DFT results

Q: What does HSE06+SOC give for electron transport in Ag2AlF5 (Immm, No. 71)?
A: The (S²σ/τ)_max at room temperature is 3.2 ×10¹⁰ W/(m K² s), the (S²σ/τ)_max at T = 600 K is 9.0 ×10¹⁰ W/(m K² s) and the (S²σ/τ)_max at T = 900 K is 16 ×10¹⁰ W/(m K² s).

Q: What does r2SCAN+SOC give for valence-band holes in B2C2Mg (Pnnm, No. 58)?
A: The (S²σ/τ)_max at room temperature is 9.9 ×10¹⁰ W/(m K² s), the (S²σ/τ)_max at T = 600 K is 36 ×10¹⁰ W/(m K² s) and the (S²σ/τ)_max at T = 900 K is 69 ×10¹⁰ W/(m K² s).